First-principles data

CCSD(T)//ωB97X-D3(BJ) predicts that the reaction In(O2CH)(g) + e⁻ → In⁻(g) + O2CH(g) (remark: not checked against measurements; an atom's spin-orbit lowering may be too small) has a thermochemical reaction threshold ΔE(0 K) of 4.31 eV. r2SCAN-D4//ωB97X-D3(BJ) predicts that the gas-phase dissociative ionization e⁻ + In(C5Me5)Me → InMe + C5Me5⁺ + 2 e⁻ (remark: not checked against measurements) has a thermochemical reaction threshold ΔE(0 K) of 7.61 eV. PBE0-D3(BJ)//ωB97X-D3(BJ) gives the gas-phase dissociative ionization e⁻ + C6H5Cl → C6H4Cl (SMILES Clc1[c]cccc1) + H⁺ + 2 e⁻ (parent molecule: chlorobenzene) a thermochemical reaction threshold ΔE(0 K) of 18.37 eV. ωB97M-V//ωB97X-D3(BJ) gives Cl atom elimination from YCl3(AsH3) upon gas-phase electron capture to leave the YCl2(AsH3)⁻ anion (remark: not checked against measurements; a ground state's spin is unsure) a thermochemical reaction threshold ΔE(0 K) of 4.41 eV. PBE0-D3(BJ)//ωB97X-D3(BJ) gives the gas-phase dissociative electron attachment e⁻ + CH2FBr → CH2Br + F⁻ (remark: not checked against measurements) a thermochemical reaction threshold ΔE(0 K) of 1.35 eV. B2GP-PLYP-D3(BJ)//ωB97X-D3(BJ) predicts that the gas-phase dissociative ionization e⁻ + 4-ClC6H4NH2 → C6H6N⁺ (SMILES Nc1cc[c]cc1) + Cl + 2 e⁻ (parent molecule: 4-chloroaniline) (remark: this method's mean absolute error is over its lab check's limit) has a thermochemical reaction threshold ΔE(0 K) of 11.83 eV. B2GP-PLYP-D3(BJ)//ωB97X-D3(BJ) predicts that the gas-phase dissociative electron attachment e⁻ + B(NMe2)2 → B(NMe2) + NMe2⁻ (remark: not checked against measurements) has a thermochemical reaction threshold ΔE(0 K) of 2.87 eV. CCSD(T)//ωB97X-D3(BJ) gives the gas-phase dipolar dissociation e⁻ + CuH → Cu⁺ + H⁻ + e⁻ (remark: not checked against measurements) a thermochemical reaction threshold ΔE(0 K) of 9.76 eV. ωB97M-V//ωB97X-D3(BJ) gives the gas-phase dissociative electron attachment e⁻ + SiMe3(nPr) → SiMe2(nPr) + CH3⁻ (remark: not checked against measurements) a thermochemical reaction threshold ΔE(0 K) of 3.99 eV. ωB97M-V//ωB97X-D3(BJ) gives the gas-phase dissociative electron attachment e⁻ + Mo(NtBu)(NMe2)2 → Mo(NMe2)2⁻ + NtBu (remark: not checked against measurements; the double hybrid and the other functionals disagree; a ground state's spin is unsure) a thermochemical reaction threshold ΔE(0 K) of 4.01 eV. CCSD(T)//ωB97X-D3(BJ) predicts that the gas-phase dissociative electron attachment e⁻ + AlMe2Et → AlMeEt + CH3⁻ (remark: not checked against measurements) has a thermochemical reaction threshold ΔE(0 K) of 3.47 eV. ωB97M-V//ωB97X-D3(BJ) gives the gas-phase dissociative ionization e⁻ + Si(NMe2)3(OEt) → Si(NMe2)3 + OEt⁺ (rearranged) + 2 e⁻ (remark: not checked against measurements) a thermochemical reaction threshold ΔE(0 K) of 11.51 eV. ωB97M-V//ωB97X-D3(BJ) predicts that the gas-phase dissociative ionization e⁻ + Mo(NtBu)(NMe2)2 → Mo(NMe2)2 + NtBu⁺ (rearranged) + 2 e⁻ (remark: not checked against measurements; a ground state's spin is unsure) has a thermochemical reaction threshold ΔE(0 K) of 10.61 eV. CCSD(T)//ωB97X-D3(BJ) predicts that the gas-phase dissociative ionization e⁻ + SbH2(OiPr) → SbH(OiPr) + H⁺ + 2 e⁻ (remark: not checked against measurements) has a thermochemical reaction threshold ΔE(0 K) of 16.32 eV. ωB97M-V//ωB97X-D3(BJ) predicts that the gas-phase dissociative electron attachment e⁻ + CoCl2(NMe3) → CoCl(NMe3)⁻ + Cl (remark: not checked against measurements) has a thermochemical reaction threshold ΔE(0 K) of 4.07 eV. CCSD(T)//ωB97X-D3(BJ) predicts that the gas-phase dissociative ionization e⁻ + SiCl2BrI → SiCl2I + Br⁺ + 2 e⁻ (remark: not checked against measurements) has a thermochemical reaction threshold ΔE(0 K) of 15.45 eV. B2GP-PLYP-D3(BJ)//ωB97X-D3(BJ) gives O atom elimination from MnOBr2 upon gas-phase electron capture to leave the MnBr2⁻ anion (remark: not checked against measurements; spin-contaminated) a thermochemical reaction threshold ΔE(0 K) of 0.26 eV. CCSD(T)//ωB97X-D3(BJ) gives the gas-phase DEA pathway from Hf(NH2)4 to the fragment anion NH2⁻ and its neutral counterpart Hf(NH2)3 (remark: not checked against measurements) a thermochemical reaction threshold ΔE(0 K) of 3.82 eV. CCSD(T)//ωB97X-D3(BJ) predicts that electron-impact cracking of SnF2(OH) gas to SnF2⁺ + OH + 2e⁻ (remark: not checked against measurements) has a thermochemical reaction threshold ΔE(0 K) of 12.74 eV. ωB97M-V//ωB97X-D3(BJ) predicts that electron-impact ion-pair formation from gas-phase SiCl2(NiPr2) yielding SiCl2⁻ and rearranged NiPr2⁺ (remark: not checked against measurements) has a thermochemical reaction threshold ΔE(0 K) of 6.06 eV. PBE0-D3(BJ)//ωB97X-D3(BJ) predicts that the reaction PtBr(CO)(g) + e⁻ → Pt(CO)⁺(g) + Br(g) + 2e⁻ (remark: not checked against measurements) has a thermochemical reaction threshold ΔE(0 K) of 11.90 eV. ωB97M-V//ωB97X-D3(BJ) predicts that the gas-phase dissociative electron attachment e⁻ + ZrCp(NMe2) → ZrCp⁻ + NMe2 (remark: not checked against measurements; spin-contaminated) has a thermochemical reaction threshold ΔE(0 K) of 3.17 eV. PBE0-D3(BJ)//ωB97X-D3(BJ) gives dissociative electron ionisation of an isolated CF3CHO molecule giving neutral CF3CO, H⁺ and 2 outgoing electrons (parent molecule: trifluoroacetaldehyde) a thermochemical reaction threshold ΔE(0 K) of 17.42 eV. r2SCAN-D4//ωB97X-D3(BJ) gives the gas-phase dissociative ionization e⁻ + C3H8 → iPr + H⁺ + 2 e⁻ (parent molecule: propane) a thermochemical reaction threshold ΔE(0 K) of 17.49 eV.